Computed values

compound & symmetry & system & method & remark & result \\
\hline
Rh$_2$CoCuAl$_4$ intermetallic & R$\bar{3}$m, no. 166 & - & r2SCAN & - & density of states N(E) averaged over approximately E$_F$ ± 0.2 eV 0.485 states/eV per atom \\
carbon ditelluride (CTe$_2$) & Pbcn, no. 60 & +2.4% biaxial strain in the (001) plane & rVV10 & doubtful & CBM effective mass 0.71 m0 \\
NaCdPS$_4$ & I$\bar{4}$, no. 82 & - & SevenNet-0 (machine-learned potential) & - & frequency of the lowest Γ-point optical mode (negative values denote imaginary frequencies) 22.14 cm-1 \\
tantalum sulfide (Ta$_2$S$_5$) & C2/c, no. 15 & - & PBEsol & - & volume 20.5 Å³ per atom \\
HfTi2VO8 & C222 & +0.8% biaxial strain in the (100) plane & HSE06 & - & magnetic moment 0.08 μ_B/atom \\
ZrTi3Co2Si2 & Pm & - & r2SCAN & - & density of states N(E) averaged over approximately E$_F$ ± 0.2 eV 0.905 states/eV per atom \\
TiNb$_2$Pt$_4$Al intermetallic & R$\bar{3}$m, no. 166 & - & HSE06 & - & computed bandgap energy 0.00 eV \\
Ti3Ru2Cu & I4/mmm & I4/mmm order with 56% unlike pairs & PBEsol & - & volume 14.1 Å³ per atom \\